DFT results

TaNi7 [No. 187] was studied in r²SCAN, where its heat of formation equals -0.09 eV/atom. Within GGA-PBEsol, TiFe2In [No. 123] is found to have a heat of formation of -0.08 eV/atom. Within GGA-PBEsol, Ni3As2O8 [No. 2] is found to have a heat of formation of -0.94 eV/atom. Experiment gives Ni3As2O8 (phase not stated) a formation enthalpy of -1849.3 kJ/mol (298.15 K). FeCo2In [P4/mmm] was studied in GGA-PBEsol, where its heat of formation equals 0.13 eV/atom. PbCdSSe [R-3m] was studied in SCAN+rVV10 (remark: doubtful: it includes the strain energy of another functional's geometry), where its heat of formation equals -0.61 eV/atom. Na2ZnSiTe4 [No. 82] was studied in GGA-PBEsol (remark: doubtful: it relaxed to a cell whose proportions differ from the given one's by over 8%), where its heat of formation equals -0.45 eV/atom. In2AlAs3 [Cm] was studied in PBEsol+D3(BJ) (remark: doubtful: it includes the strain energy of another functional's geometry), where its heat of formation equals -0.19 eV/atom. CsNa2BiSe4 [No. 121] was studied in r²SCAN, where its heat of formation equals -0.85 eV/atom. Within PET-MAD-S 1.6 (machine-learned potential), ordered Mg0.5Zn0.5In [No. 166] is found to have a heat of formation of -0.01 eV/atom. Within PET-OMAD-S (machine-learned potential), SrCu2S2 [No. 164] is found to have a heat of formation of -0.98 eV/atom. Within PET-OMat-S (machine-learned potential), YIn3C3 [No. 194] is found to have a heat of formation of 0.48 eV/atom. Within r²SCAN, ZrNi3Ge2Si2 [No. 6] is found to have a heat of formation of -0.34 eV/atom. Within WC, ZnPd2In [Fm-3m] is found to have a heat of formation of -0.52 eV/atom. Within r²SCAN, Sr3Cu2Fe2O5Se2 [No. 139] is found to have a heat of formation of -1.90 eV/atom. Within PET-MAD-S 1.6 (machine-learned potential), PbSnS2 [No. 123] is found to have a heat of formation of -0.56 eV/atom. Mg2OS [No. 59] was studied in optB86b-vdW (remark: doubtful: it includes the strain energy of another functional's geometry), where its heat of formation equals -2.25 eV/atom.